In2SSn [P1] by SevenNet-0 (machine-learned potential) → K0 22 GPa
GaMn6Pb5Zr [P-6m2] by PBEsol (remark: not the ground state) → ρ_calc 11.19 g/cm3, mean nearest-neighbour (NN) spacing 2.708 Å, cell length a 5.403 Å, unit-cell parameter c 8.963 Å, average distance from the Pb site to its first coordination shell 2.791 Å
Co4Ge2Ni [R-3m], -0.75% biaxial strain parallel to (0001) by PBEsol+DMFT → calculated band-gap energy 0.00 eV
AlGaTe2 [Cm], +3% biaxial strain in the (001) plane by HSE06+D3 → maximum distance from Ga to its first-shell neighbors 2.741 Å, ε⊥ (normal to the (001) plane) -1.718 %